Q: What does Boltzmann equation in r²SCAN+U give for Mg3VO4 (Cmmm) (temperature: 300, grain: 20)?
A: The mean phonon Γ/ω at room temperature (r2SCAN+U BTE) is 0.67 % and the κC/(κP + κC) at room temperature (r2SCAN+U phonon BTE) is 1.39 %.